First-principles data

crystal & space group & method & remark & result \\
\hline
Sm$_{2}$SiO$_{4}$Te & Pbcm & r²SCAN shifted to the HSE06 gap & 4f levels left out & onset of direct absorption at 1 per μm 3.09 eV; calculated onset above band gap 0.29 eV; onset of direct absorption at 10 per μm 3.36 eV; direct absorption at 589 nm 0.00 per μm; efficiency of an ideal solar cell 0.5 μm thick by direct absorption 3.4 % \\
TlP$_{15}$ & P$\bar{1}$ & r²SCAN+rVV10 & - & energy above hull 2 meV/atom; cohesive energy 3.49 eV/atom; density 3.08 g/cm³; formation energy with spin-orbit coupling -0.008 eV/atom \\